Calculated properties

crystal; space group; case; functional; remark; result
Nb3WCr8; #156; substitutional Zr impurity at the Nb site (next to 12 Cr, 3 Nb and 1 W), 1 in every 9 substituted; GGA-PBEsol; -; substitution energy 0.02 eV
ZrIr; Cmcm; (001) surface, 6.5 Å film; HISS; -; work function Φ 4.33 eV
SnGe4Se4Te (11-20); #160; film thickness 4.0 Å; GGA-PBEsol; -; ionisation energy 4.94 eV
Hf3Se4Te2; C2/m; -; rVV10; -; incompressibility 31 GPa
PNF2; Cmc21; -; r2SCAN+D3(BJ); -; incompressibility 16 GPa
FrHClBr; Pm; neutral Br vacancy, 32-atom cell, from the pure elements; r2SCAN+D3(BJ)-ATM; -; defect formation enthalpy ΔH_f 3.63 eV
ZrIn3; I4/mmm; (100) surface, 8.4 Å film; MS-B86bl; -; DOS within ~0.2 eV of E_F 0.759 states/eV per atom
ullmannite-type IrSbSe (001); #198; film thickness 6.2 Å; HSE06 hybrid DFT; -; ionisation energy 5.22 eV
CrSCl; #59; -; vdW-DF; -; V/N 21.8 Å³/atom
MgPd5Al4 (110); #123; film thickness 8.6 Å; HSEsol; -; theoretical band-gap energy 0.00 eV
MgY2; P4/mmm; (110) surface, 10.3 Å film; GGA-PBEsol; -; theoretical band-gap energy 0.00 eV
YSbS3 (010); #11; film thickness 10.1 Å; HSE06 hybrid DFT; -; conduction band minimum below the vacuum level 3.28 eV
WMoS2Te2; #6; 2D form, layer number N = 1; HSE06 hybrid DFT; -; ionisation energy 5.34 eV
Sr4MgZn3; #139; -; MACE-MPA-0 (machine-learned potential); -; V/N 31.8 Å³/atom
HfPtGa; #190; substitutional Ta impurity at the Hf site, 1 in every 12 substituted; r2SCAN meta-GGA; -; substitution energy 1.42 eV
Y4PtAu3; #25; substitutional Zn impurity at the Au site (site 1 of 3), 1 in every 12 substituted; GGA-PBEsol; -; DOS within ~0.4 eV of E_F 0.683 states/eV per atom
CoNiCu3Al5; #99; substitutional Ga impurity at the Al site (site 5 of 5), 1 in every 20 substituted; GGA-PBEsol; -; "DOS within ~0.4 eV of E_F 0.275 states/eV per atom; spin polarization around the Fermi energy -5.90 %; total spin magnetic moment of the cell 2.007 Bohr magnetons; highest spin magnetic moment among all atomic sites 0.513 Bohr magnetons"
Co2FeNi; Pmm2; -; SevenNet-l3i5 (machine-learned potential); -; alloy formation enthalpy from the P-6m2 parent compounds CoNi and CoFe 12.35 meV/atom
Rh2Sn3; #194; -; r2SCAN meta-GGA; -; enthalpy of formation -0.40 eV atom⁻¹
SrAgO2; #12; -; r2SCAN meta-GGA; -; electron band mass 0.47 m₀
Mg2Cd2S3Te; #156; substitutional Se impurity at the Te site, 1 in every 4 substituted; BEEF-vdW; -; "theoretical max. energy gap near E_F 0.451 eV; theoretical ε(lowest unoccupied) − ε(highest occupied) 0.451 eV"
NaTmS2O8; P21/m; (010) surface, 10.3 Å film; HISS; -; highest spin magnetic moment among all atomic sites 1.978 Bohr magnetons
La6AgIn5; -; (010) film, about 8 Å thick ({110} on the underlying cubic axes), with Ga for the outermost In; GGA-PBEsol; -; "mean distance to the closest neighbouring atom 3.233 Å; thickness between the outermost atoms 5.255 Å; shortest interatomic distance between a substituted site and the remainder of the film 3.192 Å"
Cs2AuH5 (100); #107; film thickness 9.3 Å; HSEsol; -; theoretical band-gap energy 2.37 eV
SrB2PtO6; #148; substitutional Zn impurity at the B site, 1 in every 8 substituted; GGA-PBEsol; -; "total spin magnetic moment of the cell 1 Bohr magnetons; highest spin magnetic moment among all atomic sites 0.145 Bohr magnetons"
IrIn3; #62; -; SG4; doubtful: it includes the strain energy of another functional's geometry; enthalpy of formation -0.19 eV atom⁻¹
Ba3IrO7 (100); #127; film thickness 11.6 Å; r2SCAN meta-GGA; -; "DOS within ~0.2 eV of E_F 0.408 states/eV per atom; spin polarization around the Fermi energy 97.91 %; highest spin magnetic moment among all atomic sites 0.700 Bohr magnetons"
Zr4MoIn3; #123; substitutional Hf impurity at the Zr site (13-fold site), 1 in every 16 substituted; WC; doubtful: it includes the strain energy of another functional's geometry; substitution energy 0.03 eV
Ba2LaTaO6; #148; substitutional Mg impurity at the Ta site, 1 in every 4 substituted; RS-DDH; -; "theoretical max. energy gap near E_F 3.764 eV; theoretical ε(lowest unoccupied) − ε(highest occupied) 0.677 eV; total spin magnetic moment of the cell 3 Bohr magnetons; highest spin magnetic moment among all atomic sites 0.471 Bohr magnetons"
KH3Cu2P2O8F2; #12; neutral vacancy on the P sublattice, cell size N_atoms = 36; SCAN+rVV10; -; "total spin magnetic moment of the cell 7.001 Bohr magnetons; highest spin magnetic moment among all atomic sites 0.958 Bohr magnetons"
Li3Ba2NbN4; #15; -; LAK; doubtful: it includes the strain energy of another functional's geometry; enthalpy of formation -1.00 eV atom⁻¹
ScRh4Ga3; #47; neutral interstitial C, 32-atom supercell, referenced to the pure elements; r2SCAN meta-GGA; -; defect formation enthalpy ΔH_f 3.49 eV